DFT results

According to B3LYP-D4/C-PCM, the fourth transition state in the aqueous cleavage of the Si-Sb bond of SiF3-SbH2 (a cluster model of antimony-doped silicon) by HF2⁻ (3 further explicit waters, etchant at 1 mol/L, associative path; at this point: H transfer) has a Si–Sb distance to the leaving group of 4.416 Å and an imaginary-mode frequency νi (magnitude) of 1218 cm⁻¹.